DFT results

Compound & Symmetry & System & Functional & Height above the unrelaxed terrace [Å] & Shortest H-Ru distance [Å] \\
\hline
Ru & P6$_3$/mmc, #194 & atomic hydrogen adsorbed on the (0001) surface, A-type step (close-packed, square microfacet) on the unreconstructed stepped (01$\bar{1}$9) surface, terraces averaging 10.5 Å in width between alternating A- and B-type steps, H adsorbed in an hcp hollow at the terrace center, coordinated to 3 terrace Ru, 1 H per 8.1 Å of step length & PBEsol & 1.02 & 1.88 \\